Simulation summary

Calculations on BeLiSb (space group F-43m, no. 216) with r²SCAN yield a formation energy of -0.24 eV/atom.
Calculations on Li2HgZrF8 (space group I-4) with HSE yield a calculated energy gap of 6.12 eV.